First-principles data

crystal, symmetry, method, remark, energy of formation [eV per atom]
MgCaRh2Ge2, P4mm, vdW-DF2, doubtful: it includes the strain energy of another functional's geometry, -0.5
Pt2GeSi, Fm-3m, DFT (LDA), -, -0.2
Sr2Al3Zn, R-3m, MACE-MPA-0 (machine-learned potential), -, -0.2
CsZnBiF6, P312, DFT-PBEsol, -, -2.5
InAl2AsPSb, C2, TPSS, doubtful: it includes the strain energy of another functional's geometry, -0.3
NbMo3Pd8, C2/m, DFT-PBEsol, -, -0.2
MgIn2Te4, I-42m, DFT-PBEsol, -, -0.4
BaSrAu4Ag2Zn4, C2/m, TM, doubtful: it includes the strain energy of another functional's geometry, -0.3